La- and W-codoped o-HfO$_2$ (Pca2₁), La at 12.5% and W at 6.25% of the cation sublattice (stress-free, Hf$_{26}$La$_4$W$_2$O$_{64}$ SQS supercell, one configuration) was studied in r2SCAN+rVV10, where its effective coordination of O atoms equals 3.1 and its d$_{mean}$(O), bond length equals 2.118 angstrom.